Calculated properties

Formula & Space group & Functional & Result \\
\hline
La3Ni2Ge2 & Immm & r²SCAN & elastic stiffness C11 120 GPa; elastic stiffness C12 50.1 GPa; elastic stiffness C13 49.4 GPa; elastic stiffness C22 113 GPa; elastic stiffness C23 54.2 GPa; elastic stiffness C33 97.1 GPa \\
Ba6AlSb2 & P-62m & r2SCAN+rVV10 & Ba–Sb nearest-neighbor distance 3.45 Å; Ba–Al nearest-neighbor distance 3.53 Å \\
La4CoNi & P21/m & r²SCAN & ρ × λ (worst axis) 64.7 ×10⁻¹⁶ Ω m² \\
C11H8Cl2CuN2O & P-1 & r2SCAN+rVV10 & electron effective mass 10.00 m0 \\